Ga2SSe2 [No. 44], -1% biaxial strain in the (001) plane by DFT (r2SCAN) => mean atomic volume 24.0 Å^3/atom
ordered Sn0.1Si0.3Ge0.6 [No. 8] by PET-OMat-S (machine-learned potential) => mean atomic volume 23.8 Å^3/atom
BaRh2Sn [R-3m] by r2SCAN+D3(BJ)-ATM => mean atomic volume 25.0 Å^3/atom
Sc2InSe [R-3m] by MS-PBEl => mean atomic volume 22.7 Å^3/atom